Calculated properties

With vdW-DF2, we obtain for a (11-20) slab of NiNbP2 [P6_3/mmc, no. 194] (film thickness 8.4 Å) (remark: doubtful: it includes the strain energy of another functional's geometry) a surface energy of 1.5 J/m2.
With PBEsol, we obtain for a (11-20) slab of NbCoGe [P6_3mc, no. 186] (film thickness 4.0 Å) a surface energy of 2.2 J/m2.
Calculations on a (001) slab of Pd4Au3 [Immm, no. 71] (film thickness 9.9 Å) with PET-MAD-S 1.6 (machine-learned potential) yield a surface energy of 1.6 J/m2.
With HISS, we obtain for a (11-20) slab of TiCuAl2 [R-3m, no. 166] (film thickness 5.6 Å) (remark: doubtful: it includes the strain energy of another functional's geometry) a surface energy of 1.3 J/m2.
With HISS, we obtain for a (010) slab of FeCo5Al6 [Cmmm, no. 65] (film thickness 6.0 Å) (remark: doubtful: it includes the strain energy of another functional's geometry) a surface energy of 1.3 J/m2.
Calculations on a (10-10) slab of LaPdIn [P-62m, no. 189] (film thickness 6.6 Å) with HSE06 (remark: doubtful: it includes the strain energy of another functional's geometry) yield a surface energy of 1.1 J/m2.
Calculations on a (001) slab of Nb3WMo8 [Immm, no. 71] (film thickness 14.2 Å) with HSE06 (remark: doubtful: it includes the strain energy of another functional's geometry) yield a surface energy of 3.8 J/m2.
With HSE12s, we obtain for a (010) slab of Pt4CuSn [C2/m, no. 12] (film thickness 9.4 Å) (remark: doubtful: it includes the strain energy of another functional's geometry) a surface energy of 1.8 J/m2.